Simulation summary

| crystal | case | method | number of vacant N sites left | number of vacant Si sites left | number of atoms left out of place (interstitial, shifted or on another element's site) | number of atoms that took a like atom's site | final distance of the struck atom from its site [Å] |
|---|---|---|---|---|---|---|---|
| silicon nitride | N primary knock-on atom (PKA), β-Si3N4 structure, on a threefold axis, bonded to 3 Si, 182-atom cell at 0 K, kicked about 3° off [-1010], 50° from pointing at a bonded neighbour, on a line that passes 1.3 Å from the Si atom 1.1 Å ahead, one trajectory after a recoil of 22.6 eV | r2SCAN molecular dynamics | 1 | 0.00 | 2 | 1 | 2.6 |